{"formula": "Sr2CaLaNi8", "sg": "R3m", "xc": "vdW-DF-cx", "calculated band gap [eV]": 0.00}
{"formula": "YNiAg", "sg": "Pmma", "xc": "HISS", "calculated band gap [eV]": 0.00}
{"formula": "TaPtS4", "sg": "P2/m", "case": "at 2 GPa", "xc": "HSE03", "calculated band gap [eV]": 0.00}
{"formula": "TiRe2S4Se2", "sg": "P3m1", "case": "pressure: 2 GPa", "xc": "r2SCAN+rVV10", "calculated band gap [eV]": 0.00}
{"formula": "CdGeTeO6", "sg": "P312", "xc": "WC", "calculated band gap [eV]": 1.92}
{"formula": "Cs2YScSe4", "sg": "P-3m1", "xc": "DFT-HSE06", "calculated band gap [eV]": 2.51}
{"formula": "GaAl2Sb3", "sg": "P3m1", "case": "ordered, space group P3m1, 17% unlike pairs", "xc": "r2SCANh", "calculated band gap [eV]": 1.21}
{"formula": "WNb2S6", "sg": "P-6m2", "xc": "DFT-r2SCAN", "calculated band gap [eV]": 0.00}
{"formula": "Zn4HgSeTe4", "sg": "P1", "case": "+2.4% (001) biaxial strain, out-of-plane dimension fixed", "xc": "r2SCAN0", "calculated band gap [eV]": 2.21}
{"formula": "MoAu8", "sg": "I4/mmm", "case": "constrained to the MoIr8 lattice", "xc": "DFT-PBEsol", "calculated band gap [eV]": 0.00}
{"formula": "Pt3Te2", "sg": "R32", "case": "-1.5% equibiaxial strain in (11-20)", "xc": "mBEEF", "calculated band gap [eV]": 0.00}
{"formula": "α-Ga4GeO8", "sg": "C2/m", "case": "uniaxial strain ∥ [010]: -3%", "xc": "DFT-PBEsol", "calculated band gap [eV]": 2.38}